First-principles data

an isolated pair of neutral Na and W atoms (lowest electronic state found) was studied in scalar-relativistic r2SCAN, where its highest occupied orbital energy (2 Å apart) equals -3.88 eV, its highest occupied orbital energy (2.2 Å apart) equals -3.80 eV, its highest occupied orbital energy (2.4 Å apart) equals -3.74 eV and its highest occupied orbital energy (2.6 Å apart) equals -3.63 eV.